First-principles data

- tetragonal Sr4CdO5 (I4/m, no. 87): Boltzmann equation in r2SCAN mode-averaged phonon linewidth normalized by frequency at room temperature with the r2SCAN meta-GGA 33.6 %
- CaAg6Ge2 (P4/mmm): r2SCAN+rVV10 theoretical band-gap energy 0.00 eV
- tetragonal CaMnFeSi2 (I-4m2, no. 119): DFT-r2SCAN net spin moment 0.00 μB per atom
- monoclinic Sr3Se2S (Cc, no. 9): r2SCAN+rVV10 net spin moment 0.00 μB per atom
- rhombohedral RbZn4P3 (R-3m, no. 166), donors: 5, acceptors: 5, bias: 0.3: Kwant, on bands from HSE06 with spin-orbit coupling (remark: or more, for an indirect gap, without phonons) tunnelling resistance at zero bias 5 log₁₀ of Ω cm²
- Ca2NiRh4B4 (Fmmm): DFT-r2SCAN ΔEf -0.64 eV atom⁻¹
- Ag2InAlSe4 (I-4), temperature: 300: DFT-HSE06 κL along c at room temperature (HSE06, phonon BTE) 1.09 W/mK
- indium monoarsenide (InAs): r2SCAN+rVV10 r2SCAN Boltzmann-transport lattice thermal conductivity κl along the best-conducting direction at room temperature 26.83 W/mK